DFT results

crystal & space group & case & functional & remark & result \\
\hline
SiSn & P63mc & -1% biaxial strain in the (0001) plane & MACE-MPA-0 (machine-learned potential) & - & strain-induced change in total energy 2.078 meV per atom; average in-plane stress (tensile positive) -1.237 GPa \\
Ga$_5$PAs$_3$Sb & R3m & +1.5% uniaxial strain along [11-20] & PET-OMat-S (machine-learned potential) & - & strain-induced change in total energy 1.502 meV per atom; uniaxial stress σ (positive in tension) 1.307 GPa \\
Al2PAsO8 & Cmmm & +1.2% shear strain between [001] and [100] & r2SCAN meta-GGA & - & strain-induced change in total energy 0.942 meV per atom; shear stress τ 2.962 GPa \\
PtFrF$_6$ & R-3m & -1% biaxial strain in the (0001) plane & PET-MAD-S 1.6 (machine-learned potential) & doubtful: it relaxed to a cell whose proportions differ from the given one's by over 8% & strain-induced change in total energy 0.431 meV per atom; average in-plane stress (tensile positive) -0.363 GPa \\
Ga$_2$PAs & P3m1 & +0.5% biaxial strain in the (0001) plane & r2SCAN meta-GGA & - & strain-induced change in total energy 0.577 meV per atom; average in-plane stress (tensile positive) 0.976 GPa \\
Sn$_2$HgMgAs$_3$P & P1 & +0.75% biaxial strain in the (001) plane & r2SCAN meta-GGA & - & strain-induced change in total energy 0.680 meV per atom; average in-plane stress (tensile positive) 0.526 GPa \\
Ca3Cu2Zn2P4 & P-3m1 & -4.5% uniaxial strain along [0001], other dimensions held & r²SCAN+rVV10 & - & strain-induced change in total energy 14.99 meV per atom; uniaxial stress σ (positive in tension) -5.955 GPa \\
AlGa$_2$P$_3$ & I-4m2 & +3% biaxial strain in the (001) plane & GGA-PBEsol & - & strain-induced change in total energy 14.37 meV per atom; average in-plane stress (tensile positive) 3.689 GPa \\
PtV & P4/mmm & -2% uniaxial strain along [001] & MEAM (force field) & - & strain-induced change in total energy 11.73 meV per atom; uniaxial stress σ (positive in tension) -14.33 GPa \\
InScY$_2$N$_4$ & Cmmm & -3% uniaxial strain along [010] & optB88-vdW & - & strain-induced change in total energy 9.830 meV per atom; uniaxial stress σ (positive in tension) -7.901 GPa \\
TlCaSbBr$_2$Cl$_4$ & C2 & +1.5% uniaxial strain along [001] & MACE-MPA-0 (machine-learned potential) & - & strain-induced change in total energy 0.251 meV per atom; uniaxial stress σ (positive in tension) 0.149 GPa \\
zinc-blende ZnS & - & +4.5% shear strain between [110] and [001] & BLYP+D3(BJ) & - & strain-induced change in total energy 5.898 meV per atom; shear stress τ 2.153 GPa \\
chalcopyrite AgAlS2 & I-42d & +2.4% biaxial strain in the (001) plane & PBEsol+D3(BJ) & - & strain-induced change in total energy 4.350 meV per atom; average in-plane stress (tensile positive) 1.363 GPa \\
wurtzite cadmium(II) selenide & P6$_3$mc & +1.12% shear strain between [1-100] and [0001] & mBEEF & - & strain-induced change in total energy 0.185 meV per atom; shear stress τ 0.161 GPa \\
Zn$_2$STe & R3m & +1.8% shear strain between [0001] and [1-100] & Stillinger-Weber (force field) & - & strain-induced change in total energy 0.651 meV per atom; shear stress τ 0.484 GPa \\
HfBa$_2$S$_4$ & I4/mmm & -1.5% biaxial strain in the (001) plane & DFT-LDA & - & strain-induced change in total energy 6.188 meV per atom; average in-plane stress (tensile positive) -2.580 GPa \\